Computed values

DFT-r2SCAN gives N in an interstitial position (Nᵢ) in baddeleyite-type hafnia (charge +3, C1 symmetry, local vibrational mode: the highest of 3, mainly a stretch of O-N) (remark: its lab check passed, but had no case like this) a ν_harm of 1267 cm^-1, a localised-mode wavenumber in the harmonic approximation for ¹⁵N rather than ¹⁴N on the defect's N site of 1242 cm^-1 and a harmonic LVM frequency with one ¹⁶O located 1.26 Å from the defect N replaced by ¹⁸O of 1241 cm^-1. optB88-vdW//r²SCAN+rVV10 gives HfCl4 adsorbed on a full inhibitor layer of aniline (bound by aniline + OH* → C6H6N* + H2O; 3.6 per nm²), less one molecule per cell, on (0001) surface of wurtzite CoO bearing 5.7 bridging OH groups per square nanometre, representing cobalt native oxide (surface cell area 1.40 nm²) (remark: not checked against measurements; includes a rearrangement of the surface; this method nearly closes the oxide's gap) a molecular ΔE_ads (negative for binding) of -2.64 eV. r²SCAN with spin–orbit coupling predicts that YCuP2 [P4/nmm] (r2SCAN structure) has a vF (Fermi-surface average) of 10.7 ×10⁵ m/s. transition-state theory on HSE06-D3(BJ)//r²SCAN+rVV10 predicts that the reaction N-H* + MoCl5 → N-MoCl4* + HCl on Si₃N₄ (amorphous, 4.3 F and 4.3 NH per nm² of surface) (cell footprint 1.16 nm², gas pressure set to 10 Pa) (remark: r2SCAN+rVV10 missed its lab check on sticking probabilities; its edge-sharing tetrahedra may be unusually reactive; one patch of a glass that a learned potential made; the slab has a lower form) has a log10(r_net / s⁻¹) per site at 150 °C, competing reactions neglected of 2.9, a log10(r_net / s⁻¹) per site at 250 °C, competing reactions neglected of 2.3, a log10(r_net / s⁻¹) per site at 350 °C, competing reactions neglected of 1.8 and a log10(r_net / s⁻¹) per site at 450 °C, competing reactions neglected of 1.5. ωB97M-V//ωB97X-D3(BJ) predicts that gaseous SiMe2(nBu) (name: butyldimethylsilicon) has a silicon 3p content of the orbital containing the added electron in the relaxed negative ion of 60 %, a silicon 3s content of the orbital containing the added electron in the relaxed negative ion of 18 %, a hydrogen 1s content of the orbital containing the added electron in the relaxed negative ion of 9 %, a carbon 2p content of the orbital containing the added electron in the relaxed negative ion of 6 % and an rms radius of the added electron's orbital at the anion equilibrium geometry of 2.0 Å. PW6B95-D3(BJ)//ωB97X-D3(BJ) predicts that the gas-phase proton-transfer reaction Ir(CH₂CHCH₂)(CO)₃ + CH₃OH → Ir(CH₃O)(CO)₃ + CH₃CHCH₂ (remark: the same calculation in ωB97M-V missed its lab check on transition metals' reaction enthalpies) has an enthalpy change of the reaction at 298 K of 26.5 kJ mol⁻¹. rev-vdW-DF2 gives the CH₂C(O)O* fragmentation step giving CH₂* + CO₂* on an Mo(111) slab (remark: not checked against measurements) a ΔE of reaction with adsorbates at infinite separation of 0.30 eV. LAK with a full core hole on r²SCAN geometries gives an O atom (neighbours Ga at 1.81 Å (which has 4 O), In at 2.12 Å (5 O), In at 2.12 Å (6 O)) in a-InGaO (In:Ga = 1:1) (quench 2, defect-free, rearranged to lower energy, 1 eV broadening, energies calibrated to expt. ZnO peak) (remark: not checked against measurements; a learned potential made the glass) an O K-edge absorption cross section at the 1st of 4 peaks of 0.94 Mb, a peak absorption cross section at the oxygen K edge (2nd peak out of 4) of 0.89 Mb, a σ_peak (O K-edge XAS, peak 3 of 4) of 0.41 Mb and a peak absorption cross section σ_peak at the oxygen K edge (4th peak out of 4) of 0.45 Mb. binary-encounter-Bethe (BEB) theory on Hartree-Fock orbitals with an ωB97M-V threshold gives gaseous ZnH2 (name: zinc dihydride) (remark: not checked against measurements) a total ionization cross section at an incident electron energy of 100 eV of 3.76 Å², a total ionization cross section at an incident electron energy of 200 eV of 3.16 Å², a total ionization cross section at an incident electron energy of 500 eV of 2.10 Å² and a total ionization cross section at an incident electron energy of 1000 eV of 1.38 Å². rev-vdW-DF2 gives CH3CHC adsorbed on Si-terminated TaSi2(10-12) (remark: this method missed its lab check) a formation energy with CH₄(g) and H₂(g) as reference states of 2.24 eV. rev-vdW-DF2 gives the reaction RuO(MeCp)* → Ru(MeCp)* + O* on Ru(0001) a dTS(Ru-O), breaking bond of 2.61 Å, an abs(ν_imag) at the TS, rigid slab of 93 cm^-1, a net Bader charge of the adsorbate at the transition state of -0.57 e and a ZPE correction to Ea,fwd of -0.02 eV. r²SCAN-D4//PBE0-D3(BJ) gives the gas-phase reaction SiCl3(OMe) → SiCl3 + OMe (remark: not checked against measurements) a bond dissociation enthalpy at 298 K of 451.6 kJ mol⁻¹. ωB97M-V//ωB97X-D3(BJ) predicts that gaseous TiCl2(NEt2) (name: dichloro(diethylamido)titanium) has an energy change of the cation on relaxation from the neutral geometry (with rearrangement) of -0.40 eV and an anion relaxation energy (E_relaxed − E_neutral geometry) of -0.49 eV. r²SCAN+rVV10//rev-vdW-DF2 predicts that SiH3OC(CH3)(CHC(CH3)(O)) adsorbed on Sc/Si-terminated ScSi(010) (axes c < a < b) (remark: the same calculation in rev-vdW-DF2 missed its lab check; the program warned about an electronic state; a lower, chelated state may have been missed) has an energy of adsorption (negative = exothermic) of -3.62 eV and a formation energy w.r.t. CH₄(g) + H₂O(g) + SiH₄(g) + H₂(g) of 2.21 eV. r²SCAN+rVV10 predicts that the reaction Y* + Hacac(g) → Y(acac)* + H* (on O) at a top Y atom (originally bonded to 5 O) on bare bixbyite Y2O3(111) (1.94 nm² cell) (remark: not checked against measurements; a state may be metastable) has an energy change on ligand uptake of -3.22 eV. LAK on r²SCAN geometries predicts that an O atom (neighbours Ga at 1.85 Å (which has 4 O), Ga at 1.86 Å (4 O), Ga at 1.88 Å (4 O); H at 2.22 Å; 2.22 Å from the defect) at interstitial H (charge 0; as H on metal; nearest metals Zn at 1.8 Å, Ga at 2.6 Å, Ga at 2.7 Å, Ga at 2.8 Å and Ga at 2.9 Å) in a-GaZnO (Ga:Zn = 1:1) (remark: a learned potential made the glass; this form is never the stable one in HSE06) has an integrated s spin density within the atom's PAW sphere of 0.004 electrons and a p spin population ρp inside the atom's PAW sphere of 0.060 electrons.